First-principles data

| Crystal | Space group | Theory | Result |
|---|---|---|---|
| CaNi2Zn3 | P6/mmm | PBEsol | ρel-ph (T = 300 K, lowest-resistivity direction) 6.57 μΩ-cm; resistivity anisotropy ρ_max/ρ_min 2.42; resistivity of a square wire of width 8 nm at 300 K 12.9 μΩ-cm |
| tetragonal Mg-Pd-Zn compound Mg2Pd5Zn3 | P4/mmm, tetragonal | r2SCAN | ρel-ph (T = 300 K, lowest-resistivity direction) 4.48 μΩ-cm; resistivity anisotropy ρ_max/ρ_min 1.15; Ziman resistivity ρe-ph at T = 77 K (r²SCAN) 0.89 μΩ-cm; phonon-limited temperature coefficient of resistivity α (r2SCAN, 300 K) 0.355 % per K; r2SCAN Drude scattering time τ at 300 K 23.2 fs; r2SCAN plasma frequency 6.57 eV |
| Pd5CdP | P4/mmm | PBEsol | ρel-ph (T = 300 K, lowest-resistivity direction) 9.59 μΩ-cm; resistivity anisotropy ρ_max/ρ_min 1.19; phonon contribution to the electrical resistivity at 77 K (Ziman formula) 1.78 μΩ-cm; phonon-limited temperature coefficient of resistivity α (300 K) 0.36 % per K; electron momentum relaxation time at 300 K (Drude model) 22.1 fs; plasma frequency (PBEsol) 4.54 eV |
| tetragonal Hf-Ni compound Hf2Ni | I4/mcm, tetragonal | PBEsol | ρel-ph (T = 300 K, lowest-resistivity direction) 104.38 μΩ-cm; resistivity anisotropy ρ_max/ρ_min 1.24; phonon contribution to the electrical resistivity at 77 K (Ziman formula) 24.19 μΩ-cm; phonon-limited temperature coefficient of resistivity α (300 K) 0.35 % per K; electron momentum relaxation time at 300 K (Drude model) 7.6 fs; plasma frequency (PBEsol) 2.32 eV |
| tetragonal potassium rhodium arsenide (KRh2As2) | I4/mmm, tetragonal | PBEsol | ρel-ph (T = 300 K, lowest-resistivity direction) 17.87 μΩ-cm; resistivity anisotropy ρ_max/ρ_min 4.97; phonon contribution to the electrical resistivity at 77 K (Ziman formula) 4.06 μΩ-cm; phonon-limited temperature coefficient of resistivity α (300 K) 0.36 % per K; electron momentum relaxation time at 300 K (Drude model) 17.2 fs; plasma frequency (PBEsol) 3.41 eV |
| LaGa2 | P6/mmm | r2SCAN | ρel-ph (T = 300 K, lowest-resistivity direction) 44.21 μΩ-cm |
| LiMg2Ag | Fm-3m | PBEsol | ρel-ph (T = 300 K, lowest-resistivity direction) 4.83 μΩ-cm; resistivity anisotropy ρ_max/ρ_min 1.00; phonon contribution to the electrical resistivity at 77 K (Ziman formula) 0.67 μΩ-cm; phonon-limited temperature coefficient of resistivity α (300 K) 0.38 % per K; electron momentum relaxation time at 300 K (Drude model) 18.0 fs; plasma frequency (PBEsol) 7.50 eV |
| Zr2Si2SbTe | P4mm | PBEsol | ρel-ph (T = 300 K, lowest-resistivity direction) 16.17 μΩ-cm; resistivity anisotropy ρ_max/ρ_min 3.72; phonon contribution to the electrical resistivity at 77 K (Ziman formula) 2.47 μΩ-cm; phonon-limited temperature coefficient of resistivity α (300 K) 0.39 % per K; electron momentum relaxation time at 300 K (Drude model) 18.9 fs; plasma frequency (PBEsol) 3.48 eV |
| B2 ScRh | Pm-3m, cubic | PBEsol | ρel-ph (T = 300 K, lowest-resistivity direction) 3.59 μΩ-cm; resistivity anisotropy ρ_max/ρ_min 1.00; phonon contribution to the electrical resistivity at 77 K (Ziman formula) 0.52 μΩ-cm; phonon-limited temperature coefficient of resistivity α (300 K) 0.37 % per K; electron momentum relaxation time at 300 K (Drude model) 64.7 fs; plasma frequency (PBEsol) 4.59 eV |
| hexagonal strontium rhodium boride (SrRh3B2) | P6/mmm, hexagonal | r2SCAN | ρel-ph (T = 300 K, lowest-resistivity direction) 9.05 μΩ-cm; resistivity anisotropy ρ_max/ρ_min 1.64; Ziman resistivity ρe-ph at T = 77 K (r²SCAN) 1.35 μΩ-cm; phonon-limited temperature coefficient of resistivity α (r2SCAN, 300 K) 0.43 % per K; r2SCAN Drude scattering time τ at 300 K 30.0 fs; r2SCAN plasma frequency 3.65 eV |
| tetragonal Nb-Ga compound NbGa3 | I4/mmm, tetragonal | PBEsol | ρel-ph (T = 300 K, lowest-resistivity direction) 22.96 μΩ-cm; resistivity anisotropy ρ_max/ρ_min 1.08; phonon contribution to the electrical resistivity at 77 K (Ziman formula) 3.17 μΩ-cm; phonon-limited temperature coefficient of resistivity α (300 K) 0.37 % per K; electron momentum relaxation time at 300 K (Drude model) 38.2 fs; plasma frequency (PBEsol) 2.30 eV |
| hexagonal niobium zinc carbide (Nb2ZnC) | P63/mmc, hexagonal | PBEsol | ρel-ph (T = 300 K, lowest-resistivity direction) 49.71 μΩ-cm; resistivity anisotropy ρ_max/ρ_min 1.06; phonon contribution to the electrical resistivity at 77 K (Ziman formula) 7.76 μΩ-cm; phonon-limited temperature coefficient of resistivity α (300 K) 0.38 % per K; electron momentum relaxation time at 300 K (Drude model) 15.2 fs; plasma frequency (PBEsol) 2.52 eV |